Formula & Symmetry & System & Functional & Near-Fermi-level density of states (DOS, window half-width ≈ 0.4 eV) [states/eV per atom] \\
\hline
FeAlGe & P4₂/mmc & copper dopant on an iron site, 1 in every 8 substituted & HSE06 & 0.334 \\
Ti₄P₃ & I4̄3d & sulfur dopant on a phosphorus site, 1 in every 12 substituted & BLYP & 0.767 \\
MoPd6Zn & P4/mmm & neutral Mo vacancy, 32-atom cell & HSE06 & 0.545 \\
Ru2CoNiAl4 & Cmmm & - & AM05 & 0.400 \\
TaRh₂Zn & I4/mmm & mercury dopant on a zinc site, 1 in every 8 substituted & HSE06 & 0.254 \\
Ga2Al3N3P2 & R3m & In substituting for Al (next to 1 N), 1 in 12 & MS1 & 0.069 \\
Zr₅AlSn₃ & P6₃/mcm & silicon dopant on an aluminum site, 1 in every 4 substituted & AM05 & 0.659 \\
Sr₃BiO₆ & R3̄ & neutral strontium vacancy, periodic cell with 40 atoms & LDA & 0.988 \\